formula & space group & system & theory & result \\
\hline
InBGa$_{4}$Al$_{6}$Sb$_{12}$ & Cm, no. 8 & - & PET-OMAD-S (machine-learned potential) & volume 28.2 Å3/atom \\
1T-PtSe2 & P-3m1 & neutral Se vacancy, under -2% of biaxial strain in the (0001) plane, 27-atom cell & DFT (PBE) & density of states within about 0.4 eV of the Fermi energy 0.305 states/eV per atom \\